Calculated properties

compound & case & method & remark & result \\
\hline
a-SiO2 (1.4 free OH nm⁻²) & etch step (*O)2SiF2 + HCl(g) → (*O)SiClF2 + *OH (HCl breaking the Si-O back bond; once the site has reacted with 1 HF), at the Si that starts bonded to F at 1.58, F at 1.58, O at 1.59 and O at 1.60 Å, whose 1.60 Å bond breaks, 1.45 nm² cell & HSE06-D3(BJ)//r2SCAN+rVV10 with a CCSD(T) cluster correction & not checked against measurements; one patch of a glass that a learned potential made; one site of one small amorphous model; the surface is metastable, as it has a lower form & adsorption energy E_ads before reaction (negative = exothermic) -0.33 eV; product energy minus the sum of the isolated reactant energies 0.27 eV \\
2×1-reconstructed Si(100) surface with each dimer atom capped by a single hydrogen atom & reaction Si-H* + ZrCl4 → Si-Cl* + ZrHCl3 (ligand's swap with surface hydrogen), 1.18 nm² cell & rev-vdW-DF2//r2SCAN+rVV10 & not checked against measurements & adsorption energy E_ads of the reactant (negative = exothermic) -0.47 eV; ΔE_rxn (separated reactants → separated products) 1.16 eV; reaction energy from isolated reactants to adsorbed products (before desorption) 0.43 eV; desorption energy of the gaseous byproduct 0.73 eV \\